Computed values

Q: What does hybrid DFT (HSE06) give for neutral interstitial Sr in GaRuSr₄O₈ (Cmmm) (28-atom cell) (remark: not the ground state)?
A: The computed gap between filled and empty levels is 1.808 eV, the net spin moment of the cell is 4 μB and the largest spin moment on one atom is 1.260 μB.

Task: estimate the DFT (LDA) result for an O-for-N substitution (next to 6 In) in GaIn₆N₇ (R-3) (14.3% O).
Answer: computed gap between filled and empty levels 0.000 eV

Q: What does r²SCAN+D4 give for Ga₂In₃As₃Sb₂ (I-4m2)?
A: The computed gap between filled and empty levels is 0.000 eV.

Q: What does hybrid DFT (HSE06) give for a N-for-O substitution (site 5 of 5) in clinohedrite (CaH₂ZnSiO₅) (1 in 20)?
A: The computed gap between filled and empty levels is 2.653 eV, the net spin moment of the cell is 1 μB and the largest spin moment on one atom is 0.596 μB.

Task: estimate the DD-RSH-CAM result for a Sc-for-Zr substitution (next to 6 S) in Zr₂Hf₃S₆Se₄ (P3m1) (1 in 6).
Answer: computed gap between filled and empty levels 0.000 eV

Q: What does hybrid DFT (HSE06) give for a neutral vacant P site in Al₂SrP₂ (P6₃/mmc) (40-atom cell)?
A: The computed gap between filled and empty levels is 0.000 eV.

Task: estimate the rVV10 result for a neutral vacant Te site (site 3 of 3) in Ga₈Te₃Se₄S (Pm) (32-atom cell).
Answer: computed gap between filled and empty levels 0.165 eV

Q: What does DFT-PBEsol give for a C-for-N substitution (site 6 of 7) in Ga₃In₄N₇ (Cm) (1 in 21)?
A: The computed gap between filled and empty levels is 0.000 eV.

Q: What does hybrid DFT (HSE06) give for a Pb-for-In substitution (site 1 of 2) in Al₅In₂As₇ (R3m) (1 in 6)?
A: The computed gap between filled and empty levels is 0.180 eV.

Q: What does r²SCAN+D3(BJ) give for Rh substituting for Sn in 2H-SnS2 (P-3m1) (1 in 9)?
A: The computed gap between filled and empty levels is 0.000 eV.

Q: What does r²SCAN+D4 give for a Te-for-Se substitution (6-fold site) in Bi₈Se₃ (C2/m) (1 in 9)?
A: The computed gap between filled and empty levels is 0.000 eV.

Q: What does DFT-PBEsol give for In4NP3 (P3m1)?
A: The computed gap between filled and empty levels is 0.000 eV.

Q: What does DFT (r2SCAN) give for a neutral vacant Ga site (site 6 of 7) in Ga₇P₂As₂Sb₃ (Cm) (42-atom cell)?
A: The computed gap between filled and empty levels is 0.000 eV.

Task: estimate the vdW-DF3-opt1 result for a Tl-for-Al substitution in AlBa (R-3m) (1 in 14).
Answer: computed gap between filled and empty levels 0.000 eV

Task: estimate the vdW-DF-cx result for a neutral N vacancy in Ba2RuN2 (I4/mmm) (25-atom cell).
Answer: computed gap between filled and empty levels 0.000 eV

Task: estimate the vdW-DF-cx result for laitakarite (Bi₄Se₃).
Answer: computed gap between filled and empty levels 0.000 eV

Q: What does SCAN+rVV10 give for a Ti-for-W substitution in orthorhombic WO₃ (Pbcn) (1 in 8)?
A: The computed gap between filled and empty levels is 0.000 eV.

Q: What does r²SCAN-L give for MoV₂HfO₆ (R3)?
A: The computed gap between filled and empty levels is 0.114 eV.

Q: What does hybrid DFT (HSE06) give for an As-for-Se substitution in a sheet of TiSe₂ (1 in 24) (remark: doubtful)?
A: The computed gap between filled and empty levels is 0.000 eV.

Task: estimate the HSE06+D3(BJ) result for GaInSTe (P-6m2).
Answer: computed gap between filled and empty levels 0.050 eV

Q: What does r²SCAN+rVV10 give for a neutral Cu-on-Fe antisite defect in Fe₂CuAgO₄ (P-6m2) (32-atom cell) (remark: doubtful)?
A: The computed gap between filled and empty levels is 0.000 eV.

Q: What does DFT-PBEsol give for an Ag-for-Mg substitution (site 1 of 2) in WCoMg₂O₆ (R3) (1 in 8)?
A: The computed gap between filled and empty levels is 0.000 eV.

Q: What does DFT (r2SCAN) give for a neutral Ag interstitial in Ag5F3Br2 (C2/m) (30-atom cell)?
A: The computed gap between filled and empty levels is 0.000 eV.

Task: estimate the hybrid DFT (HSE06) result for a Fe-for-Mn substitution in Mn₂Sr₃O₇ (I4/mmm) (1 in 8) (remark: not the ground state).
Answer: computed gap between filled and empty levels 0.000 eV, net spin moment of the cell 25 μB and largest spin moment on one atom 3.520 μB

Task: estimate the rev-vdW-DF2 result for BiCuCa (P31m).
Answer: computed gap between filled and empty levels 0.000 eV

Task: estimate the hybrid DFT (HSE06) result for a neutral vacant Sn site (site 3 of 5) in ordered Si₀.₅Sn₀.₅ (Imm2) (30-atom cell).
Answer: computed gap between filled and empty levels 0.000 eV

Q: What does hybrid DFT (HSE06) give for a Co-for-Se substitution (site 2 of 3) in ZrSe₃ (P2₁/m) (1 in 24)?
A: The computed gap between filled and empty levels is 0.000 eV, the net spin moment of the cell is 3 μB and the largest spin moment on one atom is 1.949 μB.

Task: estimate the DD-r²SCANH result for Ti substituting for V in CoVO4 (C2/m) (1 in 6).
Answer: computed gap between filled and empty levels 1.695 eV, net spin moment of the cell 1 μB and largest spin moment on one atom 0.878 μB

Q: What does DFT-PBEsol give for a neutral Te-on-Hg antisite defect (site 1 of 2) in GaHg₂CuTe₄ (I-4) (32-atom cell)?
A: The computed gap between filled and empty levels is 0.044 eV.

Q: What does hybrid DFT (HSE06) give for an As-for-N substitution (site 1 of 4) in Ga₂In₅N₇ (I-4m2) (14.3% As)?
A: The computed gap between filled and empty levels is 0.000 eV.

Q: What does ωB97X give for a neutral As vacancy in GaAsS3Se (P1) (36-atom cell)?
A: The computed gap between filled and empty levels is 6.147 eV, the net spin moment of the cell is 1 μB and the largest spin moment on one atom is 0.363 μB.

Task: estimate the DFT (r2SCAN) result for a neutral Hf-on-Ti antisite defect in InTiHf₂N (P4/mmm) (30-atom cell).
Answer: computed gap between filled and empty levels 0.000 eV